* hexagonal Mg₃AgAu₅ [P6₃/mcm]: DFT-r2SCAN Ag 4d PDOS at EF (states/eV/Ag atom) 0.043, Au 5d PDOS at EF (states/eV/Au atom) 0.061
* τ-Mo₂Co₂₁B₆: DFT-r2SCAN Mo 4d PDOS at EF (states/eV/Mo atom) 0.51, Co 3d PDOS at EF (states/eV/Co atom) 0.87, B 2p PDOS at EF (states/eV/B atom) 0.14
* LaCu4Al2 [I4/mmm]: DFT-r2SCAN La 5d PDOS at EF (states/eV/La atom) 0.77, La 4f PDOS at EF (states/eV/La atom) 0.083, Cu 3d PDOS at EF (states/eV/Cu atom) 0.10, Al 3p PDOS at EF (states/eV/Al atom) 0.42
* triclinic AgAu₂Al₂ [P-1]: DFT-r2SCAN Ag 4d PDOS at EF (states/eV/Ag atom) 0.048, Au 5d PDOS at EF (states/eV/Au atom) 0.059, Al 3p PDOS at EF (states/eV/Al atom) 0.25